First-principles data

crystal	space group	functional	log moment slope with log volume	hydrostatic bulk modulus [GPa]
Mn6SiB2	Immm	r2SCAN meta-GGA	1.50	147